Calculated properties

Crystal	Space group	System	Functional	Result	measured
Cd3Mn	P4/mmm	under +2.25% shear between [100] and [001]	DFT-PBE	near-Fermi-level density of states (DOS, window half-width ≈ 0.4 eV) 0.520 states/eV per atom; maximum local spin moment 3.691 μ_B; elastic strain energy 1.057 meV atom⁻¹; tangential stress 0.749 GPa	-
SnGeSi2O8	C2	-	SevenNet-0 (machine-learned potential)	min. optical phonon freq. at Γ (imag. as negative) 61.24 1/cm	-
AgNaCl2	P4/mmm	-	BLYP	ΔE_f -1.33 eV per atom	-
sodium yttrium bromide	Fm-3m	-	DFT-r2SCAN	cell length a 11.13 Å; ρ_calc 3.070 g cm⁻³; nearest-neighbor distance averaged over all atoms 2.998 Å; shortest Y nearest-neighbour distance 2.758 Å; longest Y bond length in the first coordination shell 2.758 Å	-
CsCl-type RuSc	-	-	DFT-PBE	incompressibility 142 GPa	-
Y6ScGaN8	C2/m	+3% uniaxial strain along [010], other dimensions held	DFT-PBEsol	elastic strain energy 11.64 meV atom⁻¹; σ (uniaxial, tension positive) 9.268 GPa	-
Al3Ga2As5	R3m	-	SevenNet-0 (machine-learned potential)	atomic volume 23.6 Å3/atom	-
ScZn2Te3H	P-6m2	-	PET-MAD-S 1.6 (machine-learned potential)	shear modulus (VRH average) 23.11 GPa; E_Hill 61.78 GPa; elastic tensor component C11 93.62 GPa; elastic tensor component C12 49.13 GPa; elastic tensor component C13 39.94 GPa; elastic tensor component C33 125.5 GPa	-
ZnMnO3	R32	(0001) plane strained biaxially by +1.5%	DFT-r2SCAN	maximum local spin moment 2.441 μ_B	-
TaWC2	R-3m	-	WC	near-Fermi-level density of states (DOS, window half-width ≈ 0.2 eV) 0.370 states/eV per atom; Fermi-surface average of v_F 7.493 10⁵ m/s	-
cubic perovskite gadolinium aluminate	-	-	DFT-PBE	maximum local spin moment 6.769 μ_B	GdAlO3 (Pnma): ordered moment = 6.1 μB (for Gd, below 0.83 of the Néel temperature, neutron diffraction)
GaAl3Sb2As2	Cmm2	-	SCAN	average electron effective mass 0.13 m_0	-
ZrSSe	C2/m	-	PBE+D3(BJ)	theoretical minimum vertical band gap 0.504 eV	-
Co3Pd2Ni2	R3m	-	PET-OMat-S (machine-learned potential)	elastic tensor component C44 67.71 GPa	-
Co4RuSi10	C2/m	at 8 GPa	GFN1-xTB (tight binding)	atomic volume 13.6 Å3/atom	-
hafnium titanate	C2/m	(001) plane strained biaxially by -0.8%	rev-vdW-DF2	average electron effective mass 0.82 m_0	-